[r2SCAN] an extra Re atom in amorphous TaC, relaxed from the largest voids, mean over sites (remark: this method missed its lab check; a learned potential made the glass; the glass settled further at some sites; an estimate, as the glass settled further at some sites; other atoms move most in some hops; single hops understate the barrier to diffusion): transition-state solution energy for the easiest hop, relative to bulk rhenium = 1.70 eV